Calculated properties

Within r2SCANh, Li3AuNb8O22 (space group P1) is found to have a volume of 12.2 Å³ per atom. AlGeTe3 (space group P-31m) was studied in HSE06+D3, where its volume equals 27.7 Å³ per atom. cementite-type Co3C was studied in r2SCAN, where its volume equals 9.0 Å³ per atom. CaZnBi2 (space group #139) was studied in r2SCAN, where its volume equals 27.8 Å³ per atom. Mg2Zr (space group #139) was studied in r2SCAN, where its volume equals 22.3 Å³ per atom. Ni5RhIn3PbSn2 (space group Pmm2) was studied in r2SCAN, where its volume equals 17.7 Å³ per atom. CoSnAs (space group #14) was studied in r2SCAN+rVV10, where its volume equals 17.7 Å³ per atom. Nb5S4 (space group #87) was studied in r2SCAN, where its volume equals 17.3 Å³ per atom. Ca7GaRu16O48 (space group P-31m) was studied in r2SCAN, where its volume equals 12.3 Å³ per atom. Within r2SCAN, Sc5SbTe5 (space group #8) is found to have a volume of 27.9 Å³ per atom. Within r2SCAN+rVV10, Cd8Zn23FeTe32 (space group #111) is found to have a volume of 29.6 Å³ per atom. Within r2SCAN+rVV10, In24VSi11S36 (space group #1) is found to have a volume of 25.1 Å³ per atom.